Within r²SCAN+rVV10, Ca₃Ag₂Br₈ [#12] is found to have a minimum Ag–Br interatomic distance of 2.63 angstrom and a minimum Ca–Br interatomic distance of 2.87 angstrom.
Within r2SCAN, Li₅BiS₄ [#71] is found to have a minimum Li–S interatomic distance of 2.44 angstrom and a minimum Bi–S interatomic distance of 2.79 angstrom.
La₇OsBr₁₂ [#148] was studied in r²SCAN+rVV10, where its minimum La–Os interatomic distance equals 2.82 angstrom and its minimum La–Br interatomic distance equals 3.02 angstrom.
Within r2SCAN, CeNi₉In₂ [#127] is found to have a shortest Ni–Ni distance of 2.37 angstrom, a minimum Ni–In interatomic distance of 2.62 angstrom and a minimum Ce–Ni interatomic distance of 3.00 angstrom.